Computed values

| Compound | Case | Functional | Remark | C_Q(⁷¹Ga) [MHz] |
|---|---|---|---|---|
| underdense amorphous InGaZnO4 of density 4.75 g/cm³ | Ga atom (bonded to 5 O; to 4 O without the defect; 3.96 Å from the defect) at an O vacancy (charge +2; the missing O was bonded to 1 In, 1 Ga and 1 Zn; nearest metals Zn at 2.0 Å, In at 2.3 Å, Ga at 2.9 Å, Zn at 3.2 Å and Ga at 3.3 Å) | LAK on r2SCAN geometries | such values missed their lab check; a learned potential made the glass; the sign means little, as η is near 1 | -27.7 |